Simulation summary

When the (010) surface of ordered WSi1.5Ge0.5 in Amm2 (t_film = 9.1 Å) is calculated with optB86b-vdW, the work function φ is 4.56 eV. Experiment gives NiSi2 (Fm-3m) a work function of 5.03 eV. When the (110) surface of CaF2-type NiSi2 (t_film = 5.8 Å) is calculated with GGA-PBE, the work function φ is 4.97 eV. When the (10-11) surface of CuMn4 in R-3m (t_film = 6.4 Å) is calculated with r²SCAN (remark: doubtful), the work function φ is 4.44 eV. When the (100) surface of PdPtSn8 in C222 (t_film = 13.1 Å) is calculated with GGA-PBE, the work function φ is 4.18 eV. When the (001) surface of C2Pa in I4/mmm (t_film = 9.1 Å) is calculated with r²SCAN, the work function φ is 4.36 eV. We ran GGA-PBE on the (110) surface of EuSrO2 in P4/mmm (5.1 Å film) and found that its work function φ is 2.13 eV. When the (010) surface of V2HfTa2C5 in Imm2 (4.4 Å film) is calculated with GGA-PBE, the work function φ is 3.42 eV. When a slab model of the (100) surface of AsNbSi (around 10 angstroms thick, outermost arsenic swapped out for germanium) is calculated with GGA-PBE, the work function φ is 4.54 eV. When a sheet of MoReS4 in Pm (2 layers) is calculated with PBE+D3(BJ), the work function φ is 4.38 eV. We ran LDA on the (101) surface of AlPt in P4/mmm (t_film = 12.8 Å) and found that its work function φ is 4.98 eV. We ran GGA-PBE on the (11-20) surface of C2NTa6 in P312 (t_film = 5.4 Å) and found that its work function φ is 3.76 eV. As measured, NiSi (Pnma) has a work function of 4.84 eV. We ran LDA on the (001) surface of B20 NiSi in P213 (11.2 Å film) and found that its work function φ is 4.92 eV. When a 2D slab of NiOS in R3m (number of layers: 2) is calculated with LDA (remark: doubtful), the work function φ is 5.29 eV. In the lab, Ag (Fm-3m) shows a work function of 4.52 eV. We ran GGA-PBEsol on the (0001) surface of hcp Ag (t_film = 12.0 Å) and found that its work function φ is 4.55 eV. When the (100) surface of Ni3Sn in Pmmn (6.3 Å film) is calculated with r²SCAN, the work function φ is 4.81 eV. We ran BLYP on the (001) surface of cubic AsBaPt (t_film = 10.1 Å) and found that its work function φ is 2.58 eV.